Computed values

Al1 N2 Ti1 [I41/amd, No. 141], bound P–vacancy pair, with the vacancy on the N site,, P coordination: 3 Al + 3 Ti by RPBE on rescaled r2SCAN geometries (remark: not checked against measurements; the small cell strains the interstitial, raising its energy) => vacancy trapping energy of interstitial phosphorus neglecting zero-point energy (positive when trapping is favorable) 5.62 eV, trapping energy of interstitial phosphorus at the vacancy (positive if trapping is favourable, including r2SCAN zero-point energy) 5.61 eV